First-principles data

Calculations on CsBr2F7 [P21/c] with r2SCAN yield a ΔE<sub>f</sub> of -1.43 eV per atom.
With r2SCAN, we obtain for tetragonal intermetallic Ti<sub>2</sub>Ta<sub>2</sub>In [I4/mmm] a ΔE<sub>f</sub> of -0.15 eV per atom.
With r2SCAN, we obtain for tetragonal intermetallic LaPtZnAl<sub>2</sub> [P4/nmm] a ΔE<sub>f</sub> of -0.88 eV per atom.
Calculations on tetragonal intermetallic Ca<sub>9</sub>Al<sub>4</sub> [I4/m] with r2SCAN yield a ΔE<sub>f</sub> of -0.16 eV per atom.